1. Ca2Cu2Sn in Cmmm: HSE06 ΔHf -0.32 eV per atom